When HfNi4P2 (001) in P4_2/mnm (t_film = 8.8 Å) is calculated with vdW-DF3-opt1, the electronic density of states near the Fermi level (within about 0.2 eV) is 0.734 states/eV per atom. When a neutral Cu interstitial defect (Cu_i) in Ag2HgSiSe2Te2 in C2 (32-atom simulation cell, with respect to the elemental phases) is calculated with GGA-PBEsol (remark: doubtful), the formation enthalpy is 0.94 eV.